{"compound": "initially bare a-Al2O3 with 0.9 HF adsorbed per nm²", "system": "cell area 1.11 nm²", "method": "r2SCAN+rVV10", "remark": "a rebuilt layer, which a real surface needn't reach; one patch of a glass that a learned potential made", "average Bader charge, before surface modification, on surface Al atoms that receive 1 added F [e]": 2.56, "average Bader charge on surface Al atoms with 1 added F, after surface modification [e]": 2.60, "mean interatomic distance, prior to modification, along the Al–O back bonds that stay intact, for surface Al binding 1 added F [Å]": 1.725, "mean bond distance from surface Al carrying 1 added F to its back-bonded O neighbors, intact bonds, after modification [Å]": 1.773}
{"compound": "initially bare anatase TiO2(101), after adsorbing 1.7 HCl per nm²", "system": "1.16 nm² cell", "method": "r2SCAN+rVV10", "average Bader charge, before surface modification, on surface Ti atoms that receive 1 added Cl [e]": 2.29, "average Bader charge on surface Ti atoms with 1 added Cl, after surface modification [e]": 2.34, "mean interatomic distance, prior to modification, along the Ti–O back bonds that stay intact, for surface Ti binding 1 added Cl [Å]": 1.912, "mean bond distance from surface Ti carrying 1 added Cl to its back-bonded O neighbors, intact bonds, after modification [Å]": 1.970}